DFT results

clean W(110), reaction [C5H14NSi]* + Si2Cl6 → Cl* + [C5H14NSi]Si(SiCl3)Cl2* at a full inhibitor layer of (dimethylamino)trimethylsilane (bound by SiMe3(NMe2) → SiC5H14N* + ½ H2; 2.0 per nm²), 1.48 nm² cell | r2SCAN+rVV10 (remark: an unconfirmed saddle) | Bader charge of the reacting W atom at the transition state -0.07 e | Bader charge of the reacting N atom at the transition state -1.63 e | Bader charge of the reacting Si atom at the transition state 2.06 e | Bader charge of the reacting Cl atom at the transition state -0.70 e
Ru(0001) surface with a 1/4 ML p(2×2) oxygen adlayer in hcp hollow sites, C atom (in C2H5Zn; bonded to 2 H, C and Zn) of the adsorbed product of the step ZnEt2 → ZnEt* + Et*, coverage 0.99 per nm² | RPBE ΔSCF on r2SCAN+rVV10 geometries (remark: not checked against measurements; the product may have lower forms) | core-level C 1s binding-energy shift (relative to C bonded to 2 H, C and Zn in gaseous ZnEt2, after adding the adsorbate-free surface's work function) -1.12 eV
reaction MoCl5(g) + SiH4(g) → Mo(SiH3)Cl4(g) + HCl(g) | ωB97X-D3(BJ) (ωB97X-V for some structures) | doublet TS entropy relative to isolated reactants (T = 298 K, p = 1 bar) -148.6 J/(mol K) | zero-point energy of the doublet transition state relative to the separated reactants -0.9 kJ/mol
zinc-blende GeSi, Na_Ge | DD-RSH-CAM (remark: not converged with the cell's size) | ZPL position for hole capture by a center of charge -2 0.71 eV